Compound & Space group & Case & Theory & Remark & Result \\
\hline
rhombohedral YLa$_3$O$_6$ & R$\bar{3}$, No. 148 & - & DFT-PBEsol & - & G$_{VRH}$ 50.80 GPa; E$_{Hill}$ 129.9 GPa; C11 211.1 GPa; C12 94.15 GPa; C13 53.88 GPa \\
monoclinic Y$_2$LaScS$_6$ & C2/m, No. 12 & - & SevenNet-0 (machine-learned potential) & - & G$_{VRH}$ 27.19 GPa; E$_{Hill}$ 71.37 GPa; ν$_{VRH}$ 0.312; v$_L$ (polycrystal) 5.036 km s⁻¹; polycrystalline transverse sound velocity 2.630 km s⁻¹; elastic-constant Debye temperature T$_D$ 306.2 K \\
cubic Cs$_3$SO$_4$H & P$\bar{4}$3m, No. 215 & - & SevenNet-l3i5 (machine-learned potential) & - & G$_{VRH}$ 11.72 GPa; E$_{Hill}$ 30.02 GPa; C11 37.83 GPa; C12 15.36 GPa; C44 12.05 GPa; ν$_{VRH}$ 0.281 \\
monoclinic K$_2$CdGeSe$_3$S & P2, No. 3 & - & PET-OMat-S (machine-learned potential) & - & G$_{VRH}$ 10.09 GPa; E$_{Hill}$ 25.93 GPa; highest zone-center phonon frequency of the computed cell 346.2 cm⁻¹; ΔE relative to the Cm configuration 0.725 meV per atom; ν$_{VRH}$ 0.285; v$_L$ (polycrystal) 2.933 km s⁻¹ \\
monoclinic SrYLuF$_8$ & C2/m, No. 12 & - & PET-MAD-S 1.6 (machine-learned potential) & - & G$_{VRH}$ 34.46 GPa; E$_{Hill}$ 91.74 GPa; highest zone-center phonon frequency of the computed cell 494.5 cm⁻¹; ν$_{VRH}$ 0.331; v$_L$ (polycrystal) 4.815 km s⁻¹; polycrystalline transverse sound velocity 2.418 km s⁻¹ \\
tetragonal MoRh$_2$ & I4/mmm, No. 139 & - & MACE-MPA-0 (machine-learned potential) & - & G$_{VRH}$ 136.7 GPa; E$_{Hill}$ 346.3 GPa; C11 460.6 GPa; C12 107.8 GPa; C13 170.6 GPa; C33 405.4 GPa \\
LaAg6Si2 & P4/mmm & - & DFT-r2SCAN & doubtful & G$_{VRH}$ 32.36 GPa; E$_{Hill}$ 87.39 GPa; C33 114.5 GPa; ν$_{VRH}$ 0.350; v$_L$ (polycrystal) 4.115 km s⁻¹; polycrystalline transverse sound velocity 1.975 km s⁻¹ \\
trigonal CdZn$_7$Te$_8$ & P3m1, No. 156 & - & MACE-MPA-0 (machine-learned potential) & - & G$_{VRH}$ 19.43 GPa; E$_{Hill}$ 50.94 GPa; C11 72.53 GPa; C12 35.48 GPa; C13 25.57 GPa; C33 86.16 GPa \\
orthorhombic W$_2$IrPt & Pmmm, No. 47 & - & MACE-MPA-0 (machine-learned potential) & - & G$_{VRH}$ 193.2 GPa; E$_{Hill}$ 488.5 GPa; ν$_{VRH}$ 0.264; v$_L$ (polycrystal) 5.429 km s⁻¹; polycrystalline transverse sound velocity 3.074 km s⁻¹; elastic-constant Debye temperature T$_D$ 409.7 K \\
Ni2RhAl3 & P3m1 & - & MACE-MPA-0 (machine-learned potential) & - & G$_{VRH}$ 54.91 GPa; E$_{Hill}$ 145.3 GPa; C11 189.3 GPa; C12 99.11 GPa; C13 92.48 GPa; C33 307.6 GPa \\
hexagonal Sc$_3$SnO$_2$ & P6$_3$/mmc, No. 194 & - & SevenNet-l3i5 (machine-learned potential) & - & G$_{VRH}$ 58.58 GPa; E$_{Hill}$ 151.1 GPa; C11 179.7 GPa; C12 81.93 GPa; C13 88.33 GPa; C33 206.3 GPa \\
tetragonal MgY$_2$Ni$_4$Si$_3$ & P$\bar{4}$m2, No. 115 & - & PET-OMat-S (machine-learned potential) & - & G$_{VRH}$ 44.60 GPa; E$_{Hill}$ 119.2 GPa; C11 182.2 GPa; C12 72.13 GPa; C13 106.0 GPa; C33 157.7 GPa \\
tetragonal Na$_2$BrI & P4/mmm, No. 123 & - & DFT-r2SCAN & - & G$_{VRH}$ 11.39 GPa; E$_{Hill}$ 28.53 GPa; energy per atom referenced to the Imma structure 5.85 meV per atom; ν$_{VRH}$ 0.252; v$_L$ (polycrystal) 3.153 km s⁻¹ \\
rhombohedral Cd$_3$Sn$_2$S$_3$Te$_2$ & R3m, No. 160 & - & PET-OMAD-S (machine-learned potential) & - & G$_{VRH}$ 22.15 GPa; E$_{Hill}$ 59.08 GPa; ν$_{VRH}$ 0.334; v$_L$ (polycrystal) 3.719 km s⁻¹; polycrystalline transverse sound velocity 1.859 km s⁻¹; elastic-constant Debye temperature T$_D$ 215.3 K \\
trigonal In$_2$Ga$_2$PSb$_3$ & P3m1, No. 156 & cell parameters taken from In$_2$Ga$_2$AsSb$_3$ & DFT-PBEsol & - & G$_{VRH}$ 23.16 GPa; E$_{Hill}$ 59.01 GPa; C11 72.63 GPa; C12 30.45 GPa; C13 22.24 GPa; C33 97.40 GPa \\
rhombohedral Cu$_2$TeI$_6$ & R$\bar{3}$, No. 148 & - & PET-MAD-S 1.6+D3(BJ) (machine-learned potential) & - & G$_{VRH}$ 8.11 GPa; E$_{Hill}$ 20.79 GPa; C11 35.58 GPa; C12 14.45 GPa; C13 7.81 GPa; C33 20.15 GPa \\
tetragonal Fe$_6$GaCd & P4/mmm, No. 123 & - & PET-OMat-S (machine-learned potential) & doubtful: the cell is unstable against strain in DFT & G$_{VRH}$ 51.97 GPa; E$_{Hill}$ 137.4 GPa; C11 158.8 GPa; C12 114.4 GPa; C13 115.5 GPa; C33 150.7 GPa \\
tetragonal SrCu$_2$Ga$_2$ & P4/nmm, No. 129 & - & MACE-MPA-0 (machine-learned potential) & - & G$_{VRH}$ 11.54 GPa; E$_{Hill}$ 32.38 GPa; C11 98.06 GPa; C12 20.44 GPa; C13 46.73 GPa; C33 78.35 GPa \\
tetragonal Sc$_3$O$_4$At & P4/mmm, No. 123 & - & PET-MAD-S 1.6 (machine-learned potential) & - & G$_{VRH}$ 46.87 GPa; E$_{Hill}$ 118.2 GPa; C11 240.4 GPa; C12 82.64 GPa; C13 14.49 GPa; C33 114.7 GPa \\
rhombohedral H$_4$SnNBr$_3$ & R3, No. 146 & - & MACE-MPA-0 (machine-learned potential) & - & G$_{VRH}$ 3.73 GPa; E$_{Hill}$ 10.01 GPa; C11 21.42 GPa; C12 12.92 GPa; C13 7.26 GPa; C33 9.82 GPa \\
tetragonal In$_4$NSb$_3$ & I$\bar{4}$2m, No. 121 & - & DFT-PBEsol & - & G$_{VRH}$ 21.20 GPa; E$_{Hill}$ 56.41 GPa; C11 76.24 GPa; C12 45.77 GPa; C13 45.84 GPa; C33 71.79 GPa \\
WMo3N4 & C2/m & - & SevenNet-0 (machine-learned potential) & - & G$_{VRH}$ 136.3 GPa; E$_{Hill}$ 362.0 GPa; ν$_{VRH}$ 0.328; v$_L$ (polycrystal) 7.057 km s⁻¹; polycrystalline transverse sound velocity 3.570 km s⁻¹; elastic-constant Debye temperature T$_D$ 548.6 K \\
tetragonal VRh$_6$In & P4/mmm, No. 123 & - & MACE-MPA-0 (machine-learned potential) & - & G$_{VRH}$ 105.7 GPa; E$_{Hill}$ 273.5 GPa; C11 325.8 GPa; C12 172.7 GPa; C13 166.1 GPa; C33 330.4 GPa \\
orthorhombic TaMo$_3$Pt$_2$Co$_2$ & Fmm2, No. 42 & - & PET-OMat-S (machine-learned potential) & - & G$_{VRH}$ 92.39 GPa; E$_{Hill}$ 244.8 GPa; ν$_{VRH}$ 0.325; v$_L$ (polycrystal) 5.045 km s⁻¹; polycrystalline transverse sound velocity 2.571 km s⁻¹; elastic-constant Debye temperature T$_D$ 351.7 K \\
cubic V$_7$Ru & Im$\bar{3}$m, No. 229 & - & MACE-MPA-0 (machine-learned potential) & - & G$_{VRH}$ 65.14 GPa; E$_{Hill}$ 176.9 GPa; C11 323.9 GPa; C12 148.6 GPa; C44 53.31 GPa; ν$_{VRH}$ 0.358 \\
orthorhombic Cs$_2$MgGe & Cmcm, No. 63 & - & MACE-MPA-0 (machine-learned potential) & - & G$_{VRH}$ 7.12 GPa; E$_{Hill}$ 18.01 GPa; ν$_{VRH}$ 0.265; v$_L$ (polycrystal) 2.566 km s⁻¹; polycrystalline transverse sound velocity 1.452 km s⁻¹; elastic-constant Debye temperature T$_D$ 135.6 K \\
tetragonal K$_2$ZnSnSe$_4$ & I$\bar{4}$2m, No. 121 & - & DFT-r2SCAN & - & G$_{VRH}$ 15.79 GPa; E$_{Hill}$ 39.16 GPa; C11 42.82 GPa; C12 14.12 GPa; C13 9.47 GPa \\
orthorhombic Mn$_3$Co$_4$Al & Cmcm, No. 63 & - & PET-OMat-S (machine-learned potential) & - & G$_{VRH}$ 96.03 GPa; E$_{Hill}$ 248.4 GPa; highest zone-center phonon frequency of the computed cell 351.5 cm⁻¹; ΔE relative to the I4/mmm configuration 2.902 meV per atom; ν$_{VRH}$ 0.293; v$_L$ (polycrystal) 6.515 km s⁻¹ \\
AuCuHgSnTe4 & I-4 & - & SevenNet-0 (machine-learned potential) & - & G$_{VRH}$ 8.40 GPa; E$_{Hill}$ 23.60 GPa; C11 48.87 GPa; C12 37.98 GPa; C13 37.66 GPa; C33 47.85 GPa \\
Co4Ni3 & I4/mmm & - & EAM (force field) & - & G$_{VRH}$ 71.95 GPa; E$_{Hill}$ 190.4 GPa; C11 303.9 GPa; C12 81.15 GPa; C13 153.8 GPa; C33 227.5 GPa \\
cubic WSi & P2$_1$3, No. 198 & - & MACE-MPA-0 (machine-learned potential) & - & G$_{VRH}$ 73.13 GPa; E$_{Hill}$ 199.1 GPa; C11 349.6 GPa; C12 184.1 GPa; C44 67.32 GPa; ν$_{VRH}$ 0.361 \\
orthorhombic Hg$_2$Pt$_2$Ga & Immm, No. 71 & - & PET-MAD-S 1.6 (machine-learned potential) & - & G$_{VRH}$ 23.32 GPa; E$_{Hill}$ 65.34 GPa; ν$_{VRH}$ 0.401; v$_L$ (polycrystal) 3.063 km s⁻¹; polycrystalline transverse sound velocity 1.244 km s⁻¹; elastic-constant Debye temperature T$_D$ 157.2 K \\